Calculated properties

formula & symmetry & system & theory & remark & result \\
\hline
BaMg2Ag2Ga2 & #166 & Zn substituting for Ga, 1 in 8 & r²SCAN & - & substitution energy 0.4 eV \\
Sn6Ge7Si3 & #6 & neutral Ge on the Sn site (site 3 of 6), 32-atom cell, from the pure elements & GGA-PBEsol & - & formation energy E_f -0.3 eV \\
RuPb8 & P-62m & - & DFT-LDA & - & average DOS within approximately ±0.4 eV of the Fermi level 0.563 states/eV per atom \\
TiPt3S3TeSe4 & #8 & - & rev-vdW-DF2 & - & average DOS within approximately ±0.4 eV of the Fermi level 0.259 states/eV per atom; energy relative to the composition-weighted average of TiPt3S3Se5 and TiPt3S3Te5 in their Cm forms 3.702 meV per atom \\
CoPdNiSi6 & #156 & neutral Pd on the Ni site, 36-atom cell & r²SCAN & - & average outward displacement of the defect's nearest neighbors 0.100 Å; largest displacement magnitude among host-lattice atoms 0.170 Å \\
tetragonal scheelite BiVO4 & #88 & Ni substituting for vanadium, 1 in 4 & vdW-DF-cx & doubtful: it includes the strain energy of another functional's geometry & substitution energy 9.1 eV \\
CdHg2ZnS4 & #121 & (100)-oriented surface, 11.5 Å film & DFT-LDA & - & CBM depth below vacuum 5.5 eV \\
MgB7 & #74 & Sc substituting for Mg (12-fold site), 1 in 4 & GGA-PBEsol & - & substitution energy -0.9 eV \\
TiMnRuSi & #216 & Ga substituting for Si, 1 in 8 & GGA-PBEsol & - & average DOS within approximately ±0.4 eV of the Fermi level 0.822 states/eV per atom; spin polarization around the Fermi energy -59.51 %; total magnetic moment per cell 8.069 Bohr magnetons; maximum site-projected spin moment 1.107 Bohr magnetons \\
Sc3Rh2Al & #123 & (110)-oriented surface, 9.1 Å film & r²SCAN & - & electron work function 4.0 eV \\
Ta2RuCoSi2 & #166 & neutral Ru self-interstitial, 24-atom cell, from the pure elements & r²SCAN+SOC & doubtful: it includes the strain energy of another functional's geometry & formation energy E_f -2.1 eV \\
Ti2PtAl3 & #65 & - & PET-OMAD-S (machine-learned potential) & - & cell volume per atom 15 Å³ per atom \\
HoIn3 & Pm-3m & - & LDA (VWN) & - & magnetic moment per atom 0.9 μB/atom \\
AuInBi & #156 & - & r²SCAN & - & ΔH_f -0.1 eV atom⁻¹ \\
Pb5STe4 & C2/m & - & r²SCAN & - & lattice constant a 7.865 Å; lattice constant b 4.541 Å; c lattice constant 18.70 Å \\
NbAu4 & #87 & (100)-oriented surface, 9.6 Å film & r²SCAN+D3(BJ)+SOC & - & average DOS within approximately ±0.2 eV of the Fermi level 0.613 states/eV per atom \\
MnAlSi & P4/nmm & (001) surface, 5.7 Å film & r²SCAN & doubtful & electron work function 4.4 eV \\
SrCaSn6 & #166 & (10-11)-oriented surface, 11.5 Å film & r²SCAN & - & γ_surf 0.4 J m⁻² \\
L12 ZrRh3 & Pm-3m & Na substituting for Zr, 1 in 8 & r²SCAN+D3(BJ)+SOC & - & average DOS within approximately ±0.4 eV of the Fermi level 0.861 states/eV per atom \\
V2MoAu & #123 & - & PET-OMat-S (machine-learned potential) & - & bulk elastic modulus 182 GPa \\
Ca2Pt7CuP3 & #119 & neutral P vacancy (5-fold site), 26-atom cell & r²SCAN+SOC & doubtful: the cell's symmetry or starting geometry may have kept it from a lower structure & average DOS within approximately ±0.4 eV of the Fermi level 0.508 states/eV per atom \\
Hf2CrN3 & #164 & Al substituting for Cr, 1 in 8 & GGA-PBEsol & - & average DOS within approximately ±0.4 eV of the Fermi level 0.274 states/eV per atom; spin polarization around the Fermi energy -33.40 %; total magnetic moment per cell 12.3 Bohr magnetons; maximum site-projected spin moment 1.823 Bohr magnetons \\
MgHfAs2 & #160 & - & GGA-PBEsol & - & average DOS within approximately ±0.2 eV of the Fermi level 0.235 states/eV per atom; average Fermi velocity 6.636 10⁵ m/s; arithmetic mean of the Voigt and Reuss shear moduli 27.72 GPa; VRH Young's modulus 74.77 GPa; stiffness matrix element C11 144.6 GPa; stiffness matrix element C12 45.78 GPa \\
Na2LiIrCl6 & R3 & neutral Li vacancy, 40-atom cell, from the pure elements & r²SCAN & - & formation energy E_f 3.8 eV \\